Simulation summary

K₃FrBr₄ [Cmmm, orthorhombic], with the lattice vectors of FrK₃Cl₄ by HISS+SOC → theoretical energy gap 5.79 eV
NaGeSb [P6₃mc, hexagonal] by r2SCAN (remark: doubtful: the gap is so narrow that the bands may be inverted) → harmonic average of the effective mass of holes over crystal directions 0.297 m_0
BiCa₂I [R3̄m, rhombohedral] by PBEsol (remark: without LO-TO splitting) → highest-frequency Γ mode without LO–TO splitting 196 cm^-1
Pt₂MoW [Pmmm, orthorhombic] by PBEsol → lowest q = 0 optical phonon frequency ν_opt (minus sign if imaginary) 99.89 cm^-1, EPC constant λ 0.612, electron mean free path (EMFP) at 300 K 4.432 nm
Ag₅MgSr [I4̄m2, tetragonal], ε_[001] = -0.75%, uniaxial by r2SCAN → a-axis lattice constant 7.279 Å, c-axis lattice parameter 5.445 Å, volumetric mass density 7.498 g/cc, average nearest-neighbour interatomic distance 2.840 Å, min. Sr–1NN distance 3.152 Å, distance from strontium to the furthest atom in its first coordination sphere 3.375 Å
15R-zinc monosulfide, ε_[112̄0] = +3.6%, uniaxial by evGW0@r2SCAN → theoretical energy gap 3.65 eV; vs lab value: unstrained ZnS (zincblende, F-43m): band gap = 3.54 eV (300 K, direct)
Zr2RuZn2 [I4/mmm] by optB88-vdW → theoretical energy gap 0.00 eV
InTl₂KBr₄ [P2/m, monoclinic] by r2SCAN (remark: without LO-TO splitting) → highest-frequency Γ mode without LO–TO splitting 118 cm^-1
ScGaAlN3 [Imm2], +1.5% uniaxial strain along [010], other dimensions held by PBEsol → strain energy per atom 2.115 meV/atom, axial stress under uniaxial loading (tensile positive) 4.749 GPa
Zn₂Y₃Si [P4/mmm, tetragonal] by GAM → formation enthalpy -0.26 eV per atom
AlB4P5 [R3m] by TM → atomic volume 12.9 A^3/atom
Pd4Cu [Fmmm] by r2SCAN → theoretical energy gap 0.00 eV
NaAlSe2 [P-3m1] by BEEF-vdW → harmonic average of the effective mass of holes over crystal directions 0.560 m_0, Voigt–Reuss–Hill shear modulus 29.79 GPa, Hill-averaged Young's modulus 74.40 GPa, C11 104.1 GPa, C12 34.55 GPa
PtLaMg [P4/nmm, tetragonal] by r2SCAN → ρ_ab (phonon-limited, 300 K) 26.23 μΩ cm, ρ_c (phonon-limited, 300 K) 71.06 μΩ cm, EPC constant λ 0.491, electron mean free path (EMFP) at 300 K 4.965 nm
Zn₂HgCdS₄ [R3m, rhombohedral] by PBEsol → theoretical E_g^dir 0.600 eV
B₂NP [P4̄m2, tetragonal] by PBEsol → polycrystalline shear wave velocity 8.078 km s⁻¹, Debye characteristic temperature from elastic data 1294 K
NiAuAgIn [I-4m2] by HSE06 → formation enthalpy -0.05 eV per atom
Sn₃TiS₃Se₅ [P3m1, trigonal], ε_[11̄00] = -0.8%, uniaxial by HISS (remark: doubtful: the cells may differ in a second way, such as a distortion that only some of them made, so their differences needn't come from the stated change) → theoretical energy gap 1.16 eV
NiAs-type SnIr [P6₃/mmc, hexagonal] by BEEF-vdW (remark: without LO-TO splitting) → highest-frequency Γ mode without LO–TO splitting 161 cm^-1
Zn4InHg3Al4 [I4mm] by HSE06 (remark: doubtful: it includes the strain energy of another functional's geometry) → ΔE_mix vs. P4/nmm ZnInAl and P4/nmm ZnHgAl 3.086 meV/atom
SrSiO3 [R3m], on the lattice of SrCO3 by HSE06+BSE → E_b (lowest direct exciton) 0.632 eV, index of refraction at 589 nm (excitons included) 1.866; vs lab value: unstrained SrSiO3 (amorphous): refractive index = 1.633 (at 589 nm)
V₂ZrBaO₈ [P3̄m1, trigonal] by rMGGAC → theoretical energy gap 3.83 eV
Al2Se5 [I4/m] by AM05 (remark: without LO-TO splitting) → highest-frequency Γ mode without LO–TO splitting 401 cm^-1
AuSc₅S₈ [F4̄3m, cubic] by r2SCAN → formation enthalpy -1.93 eV per atom
Mg3CdSe4 [R-3m], on the lattice of Mg3ZnSe4 by PBEsol → theoretical E_g^dir 1.471 eV
NiPdIn₂ [P4/mmm, tetragonal], +6.75% [001]/[100] shear strain by r2SCAN → lowest q = 0 optical phonon frequency ν_opt (minus sign if imaginary) 46.25 cm^-1
Al₂HfSi [I4/mmm, tetragonal] by HSE06 → DOS within ~0.2 eV of E_F 0.314 states/eV per atom, average electron speed at the Fermi level 6.884 10⁵ m/s
HfV2N [P4/nmm] by r2SCAN → lowest q = 0 optical phonon frequency ν_opt (minus sign if imaginary) 81.11 cm^-1
Ca₂RbCsAs₂ [P4mm, tetragonal], with the lattice vectors of CsRbCa₂P₂ by RS-DDH → theoretical E_g^dir 2.685 eV
Zn₃Be₂Se₄Te [R3m, rhombohedral], biaxially strained by -3% in the (112̄0) plane, cell otherwise fixed by r2SCAN (remark: without LO-TO splitting) → highest-frequency Γ mode without LO–TO splitting 578 cm^-1
Al₂Ga₃AsSb₄ [Imm2, orthorhombic], +1.5% axial strain along [010] at fixed cross-section by r2SCAN-L → strain energy per atom 2.073 meV/atom, axial stress under uniaxial loading (tensile positive) 1.510 GPa
Ti₄HfS₁₀ [C2/m, monoclinic], biaxially strained by +1.6% in the (001) plane, cell otherwise fixed by rVV10 → lowest q = 0 optical phonon frequency ν_opt (minus sign if imaginary) -89.47 cm^-1